formula, symmetry, method, mean atomic volume [Å3/atom]
europium orthovanadate (EuVO4), I4_1/amd, PBE0, 14